Computed values

At the DFT-r2SCAN level, PdPt2Co3O6 [C2/m] (at 16 GPa) shows a maximum distance from Co to its first-shell neighbors of 1.867 Å and a volume change of -5.547 %.